First-principles data

We ran r2SCAN+D3(BJ) on W2ReSSe5 (space group Cm) (-3% biaxial strain in the (001) plane) and found that its longest distance from Re to its first shell of neighbours is 2.521 Å and its strain normal to the (001) plane is 2.185 %.
We ran r2SCAN+rVV10 on monoclinic HfRe₂S₃Se₂Te (space group #8) (-0.8% biaxial strain in the (001) plane) and found that its longest distance from Re to its first shell of neighbours is 2.676 Å and its strain normal to the (001) plane is 0.561 %.
When NbVReMoB4 (space group Amm2) (+1% biaxial strain in the (100) plane) is calculated with DFT-r2SCAN, the longest distance from Re to its first shell of neighbours is 2.461 Å and the strain normal to the (100) plane is -0.645 %.
When triclinic ReWCr₁₀ (space group #2) (+1% biaxial strain in the (001) plane) is calculated with DFT-r2SCAN, the longest distance from Re to its first shell of neighbours is 2.922 Å and the strain normal to the (001) plane is -0.754 %.
When triclinic ReTe₂Cl₁₂ (space group #2) (-1.2% uniaxial strain along [001]) is calculated with r2SCAN+rVV10, the longest distance from Re to its first shell of neighbours is 2.359 Å and the mean transverse strain is 0.292 %.
When Mo4ReS9Te (space group Cm) (-0.8% biaxial strain in the (001) plane) is calculated with rVV10, the longest distance from Re to its first shell of neighbours is 2.429 Å and the strain normal to the (001) plane is 0.715 %.
When orthorhombic Re₃Ru (space group #44) is calculated with DFT-r2SCAN, the longest distance from Re to its first shell of neighbours is 2.783 Å.